Computed values

crystal & system & theory & remark & result \\
\hline
bare Si(100), with buckled dimers (p(2×2)) & Cl atom (in Cl2MoO; bonded to Mo; Cl-Mo 2.23 Å) of reacted MoOCl4 (split into Cl2MoO (on Si) and 2 × Cl (on Si)), coverage 0.85 per nm² & HSE06 ΔSCF on r²SCAN+rVV10 geometries & not checked against measurements; other products may be lower; less sure, as electrons probably drifted into a level that the hole pulls down & ΔBE(Cl 2p3/2) vs. Cl bonded to Mo in MoOCl$_4$(g) -1.90 eV \\
Ru(0001) surface with a 1/4 ML p(2×2) oxygen adlayer in hcp hollow sites & Cl atom (in ClMoO2; bonded to Mo) of reacted MoO2Cl2 (split into ClMoO2 (on O and Ru) and Cl (on Ru)), 0.99 nm⁻² coverage & PBEsol ΔSCF on r²SCAN+rVV10 geometries & not checked against measurements; other products may be lower & Cl 2p3/2 binding energy shift relative to Cl bonded to Mo in gas-phase MoO$_2$Cl$_2$ (work function of the adsorbate-free surface added) -2.87 eV \\